Computed values

hybrid DFT (HSE06) predicts that Al3CaGe in Cm (on the lattice of CaGa3Ge) has a calculated energy gap of 0.0 eV.
hybrid DFT (HSE06) gives Ba6SSe3Te2 in C2/m a calculated energy gap of 2.5 eV.